Simulation summary

Q: What does r2SCAN+rVV10//rev-vdW-DF2 give for ethylcyclopentadiene dehydrogenation (EtCpH* → EtCp* + H*) on Ru(10-15) (EtCpH: 1-ethylcyclopentadiene) (remark: not checked against measurements)?
A: The energy change of the surface reaction, each species adsorbed on its own is -0.42 eV.